Calculated properties

When CuPd12PtV2 (I4/mmm) is calculated with hybrid DFT (HSE06), the density of states within about 0.4 eV of the Fermi energy is 0.546 states/eV per atom. When the (010) surface of Sr2Ag2In (C2/c) (9.1 Å film) is calculated with DFT (r2SCAN), the density of states within about 0.2 eV of the Fermi energy is 0.600 states/eV per atom. When the neutral Vac_F defect in F6HgMn (R-3) (32-atom cell) is calculated with DFT (r2SCAN), the average outward breathing displacement of the defect's nearest neighbours is -0.138 angstrom and the maximum displacement of a host atom from its unrelaxed position is 0.611 angstrom. We ran DFT-PBEsol on PuSe (Pm-3m) and found that its unit-cell parameter a is 3.515 angstrom. We ran hybrid DFT (HSE06) on the neutral Nb_i defect in AgIn2Nb (P4/mmm) (32-atom cell, from the pure elements) (remark: doubtful: it includes the strain energy of another functional's geometry) and found that its formation enthalpy is 4.7 eV. We ran PET-OMat-S (machine-learned potential) on a neutral Ni vacancy in Ag2Cu3NiSn2 (Pm) (32-atom cell, from the pure elements) and found that its formation enthalpy is 0.4 eV. When H6K3Re (Fm-3m) is calculated with hybrid DFT (HSE06), the maximum site-projected spin moment is 0.769 μ_B. We ran DFT-PBEsol on Au substituting for Mg (site 4 of 5) in Mg12In3Ga (P4/mmm) (1 in 48) and found that its density of states within about 0.4 eV of the Fermi energy is 0.382 states/eV per atom. When MgCu2Se2 (R-3m) is calculated with vdW-DF-cx, the calculated band gap Eg is 0.2 eV. When Au substituting for Cu in KH3Cu2S2O10 (C2/m) (1 in 4) is calculated with hybrid DFT (HSE06) (remark: doubtful: a missing or small moment may come from starting with too little spin, or none), the net μ_spin per cell is 2 μ_B. When the (111) surface of Fe3W (Pm-3m) (6.2 Å film) is calculated with DFT-PBEsol, the average nearest-neighbour interatomic distance is 2.497 angstrom, the distance between the top and bottom atomic planes of the slab is 4.093 angstrom and the minimum atomic pair distance r_min is 2.473 angstrom. We ran AM05 on Pb substituting for Al in IrCuAl2 (Fm-3m) (1 in 16) (remark: doubtful: it includes the strain energy of another functional's geometry) and found that its substitution energy is 3.2 eV.